Simulation summary

Rb₂Pd₃Se₄ in Fddd, orthorhombic was studied in B3LYP, where its calculated maximum gap around the Fermi energy equals 2.232 eV and its calculated gap between the highest occupied and lowest unoccupied levels equals 2.232 eV.
Within HSE06@PBE, a neutral S monovacancy (VS) (next to 4 Zn) in CdHgZn₂S₄ in P3m1, trigonal (calculated in a cell of 32 atoms) is found to have a calculated maximum gap around the Fermi energy of 1.766 eV and a calculated gap between the highest occupied and lowest unoccupied levels of 1.766 eV.
Within B3LYP, La incorporated on the Sr sublattice (LaSr) in cubic STO in Pm3̄m, cubic (dopant: La, 25%) is found to have a calculated maximum gap around the Fermi energy of 3.380 eV and a calculated gap between the highest occupied and lowest unoccupied levels of 0.000 eV. When undoped SrTiO3 (Pm-3m) is measured, the band gap is 3.22 eV.
Within PBE, In₂GaP₃ in I4̄m2, tetragonal (biaxially strained by -1% in the ordered crystal's own (001) plane) is found to have a calculated maximum gap around the Fermi energy of 0.897 eV and a calculated gap between the highest occupied and lowest unoccupied levels of 0.897 eV.
GeSi₅ in Imm2, orthorhombic was studied in LDA (remark: doubtful: the k-points may have missed a band edge, or a crossing of bands), where its calculated maximum gap around the Fermi energy equals 0.548 eV and its calculated gap between the highest occupied and lowest unoccupied levels equals 0.548 eV.
Within PBEsol, NaLaO₂ (sodium lanthanum oxide) in R3̄m, rhombohedral is found to have a calculated maximum gap around the Fermi energy of 3.937 eV and a calculated gap between the highest occupied and lowest unoccupied levels of 3.937 eV.
Al6P2AsSb3 in Pmm2 was studied in PBE0+D3(BJ), where its calculated maximum gap around the Fermi energy equals 2.151 eV and its calculated gap between the highest occupied and lowest unoccupied levels equals 2.151 eV.
In incorporated on the Ga sublattice (InGa) in ordered Ga₀.₅Al₀.₅N in P3m1, trigonal (on 1 of 9 sublattice sites) was studied in r2SCAN, where its calculated maximum gap around the Fermi energy equals 3.088 eV and its calculated gap between the highest occupied and lowest unoccupied levels equals 3.088 eV.
Within HSE06, TiPtSi in F4̄3m, cubic is found to have a calculated maximum gap around the Fermi energy of 1.681 eV and a calculated gap between the highest occupied and lowest unoccupied levels of 1.681 eV.
A neutral Cd monovacancy (VCd) (site 3 of 4) in Cd₄Zn₂SSe₅ in P3m1, trigonal (calculated in a cell of 36 atoms) was studied in AM05 (remark: doubtful: the moment doesn't fit the electron count, so bands are partly filled on this k-mesh), where its calculated maximum gap around the Fermi energy equals 0.650 eV and its calculated gap between the highest occupied and lowest unoccupied levels equals 0.000 eV.
Within LDA, As incorporated on the Se sublattice (AsSe) (next to 1 Bi and 2 Sb) in a sheet of BiSbSe₂Te (on 1 of 8 sublattice sites) is found to have a calculated maximum gap around the Fermi energy of 0.714 eV and a calculated gap between the highest occupied and lowest unoccupied levels of 0.000 eV.
Within HSE06@PBE, As incorporated on the P sublattice (AsP) (site 6 of 6) in GaAl₅P₆ in Pm, monoclinic (on 1 of 12 sublattice sites) is found to have a calculated maximum gap around the Fermi energy of 2.208 eV and a calculated gap between the highest occupied and lowest unoccupied levels of 2.208 eV.
A neutral vanadium monovacancy (v_V) (site 1 of 2) in YInV₂O₈ in I4̄, tetragonal (calculated in a cell of 24 atoms) was studied in PBEsol+U (remark: doubtful), where its calculated maximum gap around the Fermi energy equals 1.498 eV.
Within PBE, a neutral Cd monovacancy (VCd) in MgCd₂O₃ in P3̄m1, trigonal (calculated in a cell of 24 atoms) is found to have a calculated maximum gap around the Fermi energy of 0.734 eV and a calculated gap between the highest occupied and lowest unoccupied levels of 0.000 eV.
YAl₃N₄ in Cm, monoclinic was studied in HSE06@PBE, where its calculated maximum gap around the Fermi energy equals 3.615 eV and its calculated gap between the highest occupied and lowest unoccupied levels equals 3.615 eV.
Within HSE06, S incorporated on the Cl sublattice (SCl) in Mg₂PCl in P6̄m2, hexagonal (on 1 of 8 sublattice sites) is found to have a calculated maximum gap around the Fermi energy of 2.095 eV and a calculated gap between the highest occupied and lowest unoccupied levels of 0.000 eV.